DFT results

formula & symmetry & functional & bulk resistivity at room temperature [μΩ-cm] \\
\hline
Hf3TiN4 & #65 & r2SCAN & 22.1 \\